Zr₄CoNi (I422) / DFT-HSE06 / computed VBM–CBM gap: 0.00 eV
CsZn₄N₂As (P4/mmm) / DFT-r2SCAN / computed VBM–CBM gap: 0.00 eV
FeAl₄ (I4/m) / HSE12s / computed VBM–CBM gap: 0.00 eV
ZnCdTe₂ (P4̄m2) / DFT-PBEsol / computed VBM–CBM gap: 0.84 eV
BeMn₃Te₄ (P4̄m2), uniaxial strain ∥ [110]: +1.5% / DFT-r2SCAN / computed VBM–CBM gap: 1.61 eV
TeSe₃O (P1) / RS-DDH / computed VBM–CBM gap: 1.54 eV
Nb₃VCo₂Si₄ (C2) / DFT-HSE06 / computed VBM–CBM gap: 0.00 eV
C₅Cl₃BrOS (P2₁/c) / DD-r2SCANH+SOC / computed VBM–CBM gap: 5.42 eV
sodium ferrite (R3̄m), at the lattice parameters of NaCoO₂ / DFT-PBEsol / computed VBM–CBM gap: 0.00 eV
MgZn₄Se₂Te₃ (R3m), uniaxial strain ∥ [112̄0]: +1% / DFT-HSE06 / computed VBM–CBM gap: 1.57 eV
UReB₃ (P6₃/mmc), (0001) plane strained biaxially by +3.6% / DFT-r2SCAN / computed VBM–CBM gap: 0.00 eV
Mo₄N₃ (I4/mmm) / DFT (LDA) / computed VBM–CBM gap: 0.00 eV